Computed values

the gas-phase dissociation FeI(CO)2 → Fe(CO)2 + I by PBE0-D3(BJ)//ωB97X-D3(BJ) (remark: not checked against measurements) => BDE at 0 K 3.09 eV
inward hopping of H at the Si termination of tetragonal WSi2(112), 1.2 hydrogen atoms nm⁻², surface to subsurface (depth ≤ 2.15 Å), most stable site in each region by r2SCAN+rVV10 on rescaled rev-vdW-DF2 geometries (remark: not checked against measurements) => overall barrier height excluding zero-point energy 2.01 eV
SiCl-covered W(110), surface cell area 1.14 nm² by rev-vdW-DF2 => surface work function at 0.9 adsorbates/nm² 5.24 eV, Δq_Bader per adsorbate (mean, negative for electron gain) at 0.9 nm⁻² -0.34 e, surface work function at 3.5 adsorbates/nm² 5.61 eV, Δq_Bader per adsorbate (mean, negative for electron gain) at 3.5 nm⁻² -0.31 e, surface work function at 5.3 adsorbates/nm² 5.49 eV, Δq_Bader per adsorbate (mean, negative for electron gain) at 5.3 nm⁻² -0.22 e
amorphous In-Ga-Zn-O (In:Ga:Zn = 1:1:4), O atom (bonded to 1 In, 1 Ga and 1 Zn; 3.01 Å from the defect) at an O vacancy (charge +2; the missing O was bonded to 1 In, 1 Ga and 1 Zn; nearest metals In at 2.2 Å, Zn at 2.3 Å, Ga at 2.8 Å, Zn at 3.1 Å and Zn at 3.4 Å) by LAK on r2SCAN geometries (remark: such values missed their lab check; a learned potential made the glass) => ¹⁷O QCC (C_Q) 3.82 MHz
4H-SiC (P63mc), P on Si's site next to interstitial O, in its lowest form at each charge by DD-r2SCAN (remark: not checked against measurements) => (+/−) charge transition level above the VBM 2.37 eV, pressure coefficient of the (+1/-1) transition level relative to the valence band maximum 0 meV/GPa, rate of change with pressure of EC − ET for the (+1/-1) level 3 meV/GPa
SiCl4 adsorbed on the Co/Si termination of CoSi2(110) by r2SCAN+rVV10//rev-vdW-DF2 (remark: the same calculation in rev-vdW-DF2 missed its lab check) => adsorption energy (negative values indicate binding) -0.51 eV, ΔEf (vs. HCl(g), SiH4(g), H2(g)) -3.83 eV
one Ti atom on free-standing monolayer h-BN with a Stone-Wales defect, at the transition state for passing through by r2SCAN+rVV10 (remark: the atom heals the defect) => deformation energy, E_def, of the 2D sheet 0.53 eV
one Nb atom on free-standing monolayer 1H-NbS2 with one S vacancy in the upper face, where it lands from below by rev-vdW-DF2 (remark: the same calculation in r2SCAN+rVV10 missed its lab check) => height relative to the layer mid-plane (negative below) -2.29 angstrom